{"formula": "Ag2SiO3", "sg": "P2_12_12_1, orthorhombic", "case": "under biaxial strain of +1.5% in the (001) plane", "xc": "GGA-PBEsol", "hole mass (harmonic mean over directions) [m_e]": 1.577, "energy relative to the unstrained cell [meV/atom]": 1.106, "mean in-plane stress, positive in tension [GPa]": 0.983}
{"formula": "C24H20ClNO2Se2", "sg": "P-1, triclinic", "xc": "HSE06+D3(BJ)", "remark": "doubtful", "hole mass (harmonic mean over directions) [m_e]": 7.370}
{"formula": "Ba2CaSe3", "sg": "P-3m1", "xc": "r²SCAN", "hole mass (harmonic mean over directions) [m_e]": 0.546, "shear modulus (Hill average) [GPa]": 25.16, "Young's modulus (Hill average) [GPa]": 63.02, "elastic constant C11 [GPa]": 71.75, "elastic constant C12 [GPa]": 24.02}
{"formula": "coesite (SiO2)", "sg": "C2/c, monoclinic", "case": "under biaxial strain of +2% in the (100) plane", "xc": "GGA-PBEsol", "hole mass (harmonic mean over directions) [m_e]": 3.167, "median energy of the optical transitions [eV]": 12.76, "energy relative to the unstrained cell [meV/atom]": 4.983, "mean in-plane stress, positive in tension [GPa]": 3.691}